Within DFT (r2SCAN), MgHfPt$_2$ (#225) is found to have a per-atom electron population of the occupied Hf(5d) states of 3.1, a hafnium 5d band centre (filled states only, Fermi level at zero) of -3.50 eV, a per-atom electron population of the occupied Pt(5d) states of 9.1 and a platinum 5d band centre (filled states only, Fermi level at zero) of -3.88 eV. RbHg$_2$Se$_2$I (#63) was studied in r2SCAN+rVV10, where its per-atom electron population of the occupied Rb(4p) states equals 6.0, its centre of gravity of the occupied Rb 4p states with respect to the top of the valence band equals -9.79 eV, its per-atom electron population of the occupied Hg(5d) states equals 9.9, its centre of gravity of the occupied Hg 5d states with respect to the top of the valence band equals -6.24 eV, its per-atom electron population of the occupied Se(4p) states equals 4.9 and its per-atom electron population of the occupied I(5p) states equals 5.8. Rb$_2$NiCo$_2$S$_4$ (#69) was studied in DFT (r2SCAN), where its per-atom electron population of the occupied Rb(4p) states equals 6.0, its centre of gravity of the occupied Rb 4p states with respect to the top of the valence band equals -11.87 eV, its per-atom electron population of the occupied Ni(3d) states equals 8.7, its centre of gravity of the occupied Ni 3d states with respect to the top of the valence band equals -1.92 eV, its per-atom electron population of the occupied Co(3d) states equals 7.7 and its centre of gravity of the occupied Co 3d states with respect to the top of the valence band equals -1.92 eV. Rb$_2$KHgF$_5$ (#71) was studied in DFT (r2SCAN), where its per-atom electron population of the occupied F(2p) states equals 5.8 and its centre of gravity of the occupied F 2p states with respect to the top of the valence band equals -2.28 eV. Within DFT (r2SCAN), LaIn$_2$Ge (#99) is found to have a per-atom electron population of the occupied In(5p) states of 1.8, an indium 5p band centre (filled states only, Fermi level at zero) of -3.09 eV, a per-atom electron population of the occupied Ge(4s) states of 1.4, a germanium 4s band centre (filled states only, Fermi level at zero) of -8.01 eV, a per-atom electron population of the occupied Ge(4p) states of 2.7 and a germanium 4p band centre (filled states only, Fermi level at zero) of -2.26 eV. YbPtZn (#62) was studied in DFT (r2SCAN), where its per-atom electron population of the occupied Zn(3d) states equals 10 and its zinc 3d band centre (filled states only, Fermi level at zero) equals -7.40 eV. MgMn$_2$(PO$_4$)$_2$ (#2) was studied in r2SCAN+U, where its per-atom electron population of the occupied Mn(3d) states equals 5.2, its centre of gravity of the occupied Mn 3d states with respect to the top of the valence band equals -2.26 eV, its per-atom electron population of the occupied P(3p) states equals 1.0, its centre of gravity of the occupied P 3p states with respect to the top of the valence band equals -6.25 eV, its per-atom electron population of the occupied O(2p) states equals 5.1 and its centre of gravity of the occupied O 2p states with respect to the top of the valence band equals -4.00 eV. Within r2SCAN+rVV10, Rb2TlNpSe4 (P2/m) is found to have a per-atom electron population of the occupied Rb(4p) states of 6.0, a rubidium 4p band centre (filled states only, Fermi level at zero) of -11.27 eV, a per-atom electron population of the occupied Tl(6s) states of 1.4, a thallium 6s band centre (filled states only, Fermi level at zero) of -5.53 eV, a per-atom electron population of the occupied Tl(6p) states of 1.3 and a per-atom electron population of the occupied Np(6d) states of 2.1. LiAlGeS$_4$ (#82) was studied in DFT (r2SCAN), where its per-atom electron population of the occupied Al(3p) states equals 1.6, its per-atom electron population of the occupied Ge(4s) states equals 1.2, its centre of gravity of the occupied Ge 4s states with respect to the top of the valence band equals -9.38 eV, its per-atom electron population of the occupied Ge(4p) states equals 2.1, its per-atom electron population of the occupied S(3p) states equals 4.7 and its centre of gravity of the occupied S 3p states with respect to the top of the valence band equals -1.76 eV. La$_3$Pd$_4$Al$_4$ (#217) was studied in DFT (r2SCAN), where its per-atom electron population of the occupied La(5d) states equals 2.0, its lanthanum 5d band centre (filled states only, Fermi level at zero) equals -2.13 eV, its per-atom electron population of the occupied La(4f) states equals 0.2, its lanthanum 4f band centre (filled states only, Fermi level at zero) equals -1.80 eV, its per-atom electron population of the occupied Pd(4d) states equals 9.3 and its palladium 4d band centre (filled states only, Fermi level at zero) equals -3.52 eV. Bi$_3$MnO$_7$ (#6) was studied in r2SCAN+U, where its per-atom electron population of the occupied Bi(6s) states equals 1.7, its centre of gravity of the occupied Bi 6s states with respect to the top of the valence band equals -8.41 eV, its per-atom electron population of the occupied Bi(6p) states equals 1.3, its centre of gravity of the occupied Bi 6p states with respect to the top of the valence band equals -4.09 eV, its per-atom electron population of the occupied Mn(3d) states equals 4.8 and its centre of gravity of the occupied Mn 3d states with respect to the top of the valence band equals -4.15 eV. Sr$_2$CuAu$_4$Zn$_3$ (#115) was studied in DFT (r2SCAN), where its per-atom electron population of the occupied Cu(3d) states equals 9.8, its copper 3d band centre (filled states only, Fermi level at zero) equals -2.39 eV, its per-atom electron population of the occupied Au(5d) states equals 9.8, its gold 5d band centre (filled states only, Fermi level at zero) equals -4.84 eV, its per-atom electron population of the occupied Zn(3d) states equals 10 and its zinc 3d band centre (filled states only, Fermi level at zero) equals -7.57 eV. Within DFT (r2SCAN), Nb$_5$Ga$_2$As (#140) is found to have a per-atom electron population of the occupied Nb(4d) states of 4.3, a niobium 4d band centre (filled states only, Fermi level at zero) of -2.19 eV, a per-atom electron population of the occupied Ga(4s) states of 1.0, a gallium 4s band centre (filled states only, Fermi level at zero) of -7.30 eV, a per-atom electron population of the occupied Ga(4p) states of 2.3 and a gallium 4p band centre (filled states only, Fermi level at zero) of -3.00 eV. Y$_2$Sc$_2$Si$_2$O (#139) was studied in DFT (r2SCAN), where its per-atom electron population of the occupied Y(4d) states equals 2.0, its yttrium 4d band centre (filled states only, Fermi level at zero) equals -2.32 eV, its per-atom electron population of the occupied Sc(3d) states equals 1.8, its scandium 3d band centre (filled states only, Fermi level at zero) equals -3.08 eV, its per-atom electron population of the occupied Si(3p) states equals 3.4 and its silicon 3p band centre (filled states only, Fermi level at zero) equals -2.43 eV. Within DFT (r2SCAN), Cs$_5$TlPb$_8$ (#166) is found to have a per-atom electron population of the occupied Pb(6s) states of 1.7, a centre of gravity of the occupied Pb 6s states with respect to the top of the valence band of -7.95 eV, a per-atom electron population of the occupied Pb(6p) states of 2.6 and a centre of gravity of the occupied Pb 6p states with respect to the top of the valence band of -1.57 eV. Within r2SCAN+U, MgSnVF$_6$ (#163) is found to have a per-atom electron population of the occupied F(2p) states of 5.7 and a centre of gravity of the occupied F 2p states with respect to the top of the valence band of -6.36 eV.